DFT results

According to r2SCAN+SOC, Ca4N2ClF (R-3m) has a spin splitting of the valence band of 0.00 meV, a linear spin-splitting coefficient for holes of 0.00 eV Å, a magnitude of the conduction-band spin splitting of 0.00 meV and a SOC-induced spin-splitting parameter α (conduction band) of 0.00 eV Å.
According to r2SCAN+rVV10 shifted to the HSE06 gap, C13H19N5O3 (P-1) has a principal refractive index at 589 nm (axis inclined 21° to c) of 1.50, a RI at 589 nm (vibration direction 47° from a) of 1.76 and a refractive index at 589 nm for light polarized at 27° to b of 1.78.
According to r2SCAN+rVV10, Cs2AgHg2Br8 (C2/m) has an average Cs Bader charge of 0.84 e, an average Ag Bader charge of 0.60 e, an average Hg Bader charge of 0.71 e and an average Br Bader charge of -0.46 e.
At the r²SCAN level, CaPtAgGa2 (P4/nmm) shows a 5d-projected electron count per Pt site in the occupied bands of 9.1, an occupied Pt 5d band centre relative to EF of -3.70 eV, a 4d-projected electron count per Ag site in the occupied bands of 9.8, an occupied Ag 4d band centre relative to EF of -5.20 eV, a 4s-projected electron count per Ga site in the occupied bands of 1.4 and an occupied Ga 4s band centre relative to EF of -6.59 eV.
At the r²SCAN level, SrCaYBiO6 (P-1) shows a C44 of 69.3 GPa, a C55 of 61.0 GPa, a C66 of 76.6 GPa, a C14 of -1.8 GPa, a C15 of 1.6 GPa and a C16 of 8.2 GPa.
According to r²SCAN, TiVGeN (P-3m1) has an absolute value of the nuclear quadrupole coupling constant of vanadium of 0.413 MHz, a max. NQR freq. (V) of 0.089 MHz, an electric field gradient Vzz at Ge of -18.9 ×10²¹ V/m², a Ge-site field-gradient asymmetry parameter of 0.00, an absolute value of the nuclear quadrupole coupling constant of germanium of 89.6 MHz and a max. NQR freq. (Ge) of 14.9 MHz.
At the r²SCAN level, ScNi5As (P4/mmm) shows an intensity reflection coefficient at 450 nm of 52 %, an intensity reflection coefficient at 550 nm of 57 %, an intensity reflection coefficient at 633 nm of 65 % and an intensity reflection coefficient at 650 nm of 66 %.
At the r²SCAN level, Sc5Ir6Ga (Immm) shows an interband imaginary permittivity ε″ at 3 eV of 8.5 and an interband imaginary permittivity ε″ at 5 eV of 18.
According to r²SCAN, Mn4Ir2GaSi (P-4m2) has a bare conduction-electron plasma energy Ep of 3.05 eV, a minimum unscreened ħω_p over polarizations of 2.85 eV, a lowest plasmon excitation energy of 17.93 eV, a fraction of incident sunlight absorbed by an opaque specimen of 47 %, a T_lum (film thickness 10 nm) of 21 % and a width of the energy range where the principal components of Re ε differ in sign of 0.00 eV.
According to r²SCAN, La2Pt9Ga (Cmmm) has a CIE L* of 83, a CIELAB a* (+ red, − green) of 0.00, a yellowness (b*) of 5 and a chroma C* of 5.
According to r²SCAN, Pb3(SeO3)2I2 (C2/c) has a first-order pressure coefficient of the electronic gap of -125 meV/GPa, a computed volume deformation potential of the band gap aV of 2.24 eV, a computed dE_g^dir/d ln V of 1.91 eV and a modulus of hydrostatic compression of 17.9 GPa.
According to r2SCAN+rVV10 shifted to the HSE06 gap, CPONCl2 (P21/c) has a refractive index in the long-wavelength limit of 1.80, a high-frequency dielectric constant of 3.24, a n(589 nm) of 1.84, a long-wavelength Δn of 0.278, a birefringence at 589 nm of 0.301 and a Vd of 28.